Computed values

monoclinic Ca2TiO4 (space group P21/c) | HSE06 hybrid DFT | computed band-gap energy: 3.97 eV
tetragonal Tb2MgNi2 (space group P4/mbm) | r2SCAN meta-GGA (remark: 4f levels left out) | computed band-gap energy: 0.00 eV
Cs3NaMo2O8 (space group P-3m1) | DD-r2SCANH with spin-orbit coupling | computed band-gap energy: 8.14 eV
tetragonal Na2CdS2 (space group P-4m2) | r2SCAN meta-GGA | computed band-gap energy: 1.91 eV